Calculated properties

Rh-site P impurity at the edge dislocation (b = 1/2⟨110⟩) in cubic rhodium metal (space group #225) (slip vector 1/2⟨110⟩ on (111), line sense along ⟨112⟩, one defect per 9.3 Å of dislocation length) was studied in RPBE on PBEsol geometries (remark: the same calculation in r2SCAN missed its lab check in other metals), where its binding energy to the dislocation (positive = attractive) equals 0.94 eV.
Substitutional Ar (W site) at the 1/2⟨111⟩ dislocation of screw character in cubic tungsten (space group #229) (dislocation with b = 1/2⟨111⟩ lying along ⟨111⟩, defect–image distance 8.2 Å along the line) was studied in r2SCAN on PBEsol geometries (remark: this method missed its lab check), where its binding energy to the dislocation (positive = attractive) equals 1.81 eV.
Within dielectric-dependent r2SCAN hybrid on r2SCAN geometries, the Ga vacancy at the Sb core of the 30° Shockley partial in GaSb (space group F-43m) (Burgers vector 1/6⟨112⟩, line along ⟨110⟩, glide plane (111), core structure: glide set, with its core atoms paired along the line, one defect per 17.3 Å of line) (remark: the same calculation in r2SCAN missed its lab check in Si; includes the potential of a charged line, which depends on the cell; an electronic state is unsure) is found to have a segregation energy from the bulk (charge state -3) to the dislocation core (charge state -2), Fermi level at mid-gap, sign chosen so that positive means attraction of 1.02 eV.
Within r²SCAN, Be_Al substitutional defect in the Al core of a 60° full dislocation in cubic aluminum arsenide (space group #216) (Burgers vector 1/2⟨110⟩, line along ⟨110⟩, glide plane (111), core structure: glide set, with a 5/7 ring and a single period, one defect per 16.1 Å of line) (remark: this method missed its lab check in Si; includes the potential of a charged line, which depends on the cell) is found to have an E_b to the dislocation (q = -1, E_b > 0 attractive) of 0.51 eV.
Mixed 1/2⟨111⟩ dislocation (character angle 71°) with an N interstitial in cubic tantalum metal (space group #229) (slip vector 1/2⟨111⟩ on (110), line sense along ⟨111⟩, one defect per 8.5 Å of dislocation length) was studied in RPBE on PBEsol geometries (remark: the same calculation in r2SCAN missed its lab check), where its binding energy to the dislocation (positive = attractive) equals 0.30 eV.
Within HSE06 on r2SCAN geometries, Se substituting for N at an a-type threading edge dislocation (TED) in hexagonal gallium(III) nitride (space group #186) (Burgers vector 1/3⟨11-20⟩, line along [0001], glide plane (1-100), core structure: 5/7 ring, one defect per 10.4 Å of line) (remark: the same calculation in r2SCAN missed its lab check in Si) is found to have an E_b to the dislocation (q = +1, E_b > 0 attractive) of 2.28 eV.
Si interstitial at the C-core Lomer dislocation in cubic silicon carbide (space group #216) (Burgers vector 1/2⟨110⟩, line along ⟨110⟩, glide plane (001), core structure: 5/7 ring, one defect per 12.3 Å of line) was studied in r²SCAN (remark: this method missed its lab check in Si; may be much too strong, as the cell's other dislocations add to the shear; an electronic state is unsure; the crystal between the cell's cores is strongly sheared), where its dislocation binding energy for a Fermi level 0.34 eV above the valence band maximum, positive if attractive equals 2.90 eV and its dislocation binding energy for a Fermi level 1.66 eV above the valence band maximum, positive if attractive equals 5.56 eV.
Fe_Si at the 90° Shockley partial in cubic silicon (space group #227) (Burgers vector 1/6⟨112⟩, line along ⟨110⟩, glide plane (111), core structure: glide set, with the single-period reconstruction, one defect per 15.4 Å of line) was studied in r²SCAN (remark: this method missed its lab check), where its segregation energy from the bulk (charge state -1) to the dislocation core (charge state 0), Fermi level at mid-gap, sign chosen so that positive means attraction equals 1.36 eV, its E_b to the dislocation (q = 0, E_b > 0 attractive) equals 1.41 eV and its E_b to the dislocation (q = -1, E_b > 0 attractive) equals 1.28 eV.